First-principles data

- a single V adatom on Ru(10-10): DFT-PBEsol nearest-neighbour distance to Ru at the preferred adsorption site 2.34 Å, adatom height at the lowest-energy site, relative to the outermost atom of the clean surface 1.26 Å, Bader charge at the most stable site 0.83 e, magnitude of the adatom's Hirshfeld magnetic moment (spin only) at the lowest-energy site 0.00 μB
- clean hexagonal La2O3(0001) surface after substitution of 7.5 O nm⁻² by 2 F each, reaction O(surface) + F2(g) → 2 F(surface) + 1/2 O2(g), in-plane supercell area: 1.20 nm2: rev-vdW-DF2//r2SCAN+rVV10 (remark: not checked against measurements; a rebuilt layer, which a real surface needn't reach) integral reaction energy at this coverage, averaged from zero coverage -6.15 eV